First-principles data

At the r²SCAN-D4/SMD//B3LYP-D4 level, the breaking of the Si-N bond in a cluster model of SiCN, Si(CH₂SiH₃)(OH)₂-NHSiH₃, on reaction with HF₂⁻ in the aqueous phase (with 3 extra explicit water molecules and 1 M etchant, via an associative route) (remark: this method missed its lab check) shows a Gibbs energy of the reactant complex relative to the separated reactants (25 °C) of 9.3 kJ/mol, a Gibbs energy of the first transition state relative to the separated reactants (Si-F forms, 25 °C) of 58.2 kJ/mol, a Gibbs energy of the intermediate relative to the separated reactants (adduct, 25 °C) of 5.5 kJ/mol and a Gibbs energy of the product complex relative to the separated reactants (25 °C) of -36.3 kJ/mol.
At the r²SCAN+rVV10 level, the monoclinic P21/c phase of ZrO₂ with 1.56% uncompensated vacancies on the O sublattice (lattice-matched to the (111) plane of the polar phase at 0% biaxial strain, in its own lowest-energy orientation, Zr₃₂O₆₃ supercell) (remark: not checked against measurements; the monoclinic phase is strongly distorted) shows a mean static permittivity (at fixed strain) of 26.3, a static permittivity normal to the film (at fixed strain, with its long axis at about 55° to the film's normal, its twofold axis at about 55° to the film's normal and the normal within its acute angle) of 22.6, a mean optical permittivity of 5.06, a lowest principal static permittivity (at fixed strain) of 17.1, a middle principal static permittivity (at fixed strain) of 24.5 and a highest principal static permittivity (at fixed strain) of 37.5.
At the harmonic transition-state theory on rev-vdW-DF2 level, CH₃NH₂* → CH₃* + NH₂* on Ni-terminated δ-Ni₂Si(100) (lattice parameters b < a < c) (remark: this method missed its lab check on barriers) shows a log10 of the forward rate constant in s⁻¹ (200 °C) of -6.0, a log10 of the forward rate constant in s⁻¹ (300 °C) of -2.7, a log10 of the forward rate constant in s⁻¹ (400 °C) of -0.3, a log10 of the backward rate constant in s⁻¹ (300 °C, per site at unit coverages) of -3.8 and a log10 of the reaction probability per collision from the gas (300 °C) of -7.2.
At the r²SCAN on r²SCAN+rVV10 geometries level, a C atom (in a molecule with no bond to the surface; bonded to H and 2 C; one of 3 alike) of intact adsorbed pyridine on non-crystalline SiO₂ carrying 4.1 OH per nm² of surface (coverage = 0.69/nm2) (remark: one small patch, and a learned potential made the glass; the surface is metastable, as it has a lower form) shows a Bader charge of C (ground state) of 0.05 e, a Bader charge of C (with the core hole, counting its charge) of -1.24 e, an adsorbate's gain of Bader electrons with the core hole (which overstates the charge transfer) of 0.07 and a range of the initial-state C 1s shifts over the like atoms (highest less lowest) of 0.17 eV.